First-principles data

CdFe2B2O7 in R-3c by PBE+U => calculated gap between filled and empty bands at the mesh's k-points, which can be wider than the band gap (0 if under 0.1 eV) 3.02 eV
HfSSe in P3m1 by MACE-MPA-0+D3(BJ) (machine-learned potential) (remark: without LO-TO splitting) => top optical phonon 308 cm⁻¹
antifluorite magnesium plumbide, at 2 GPa by MS2 => calculated band gap 0.00 eV
In6PAs3Sb2 in P3m1, no. 156, -2.4% biaxial strain in the (0001) plane by PBE => volume 30.0 Å³ per atom
B20 CoSi in P213 by PBE => lowest optical phonon at the zone centre (negative if imaginary) 188.0 cm⁻¹
ordered Rb0.6Na0.4Br in I4/mmm, no. 139 by SCAN => calculated band gap 4.40 eV
HfW2Si6 in C222, no. 21 by PET-OMAD-S (machine-learned potential) (remark: without LO-TO splitting) => top optical phonon 412 cm⁻¹
RuBiFe2O6 in R3 by LDA => density of states within about 0.2 eV of the Fermi level 0.570 states/eV per atom, spin polarisation near the Fermi level -62.80 %, largest spin moment on one atom 3.384 μB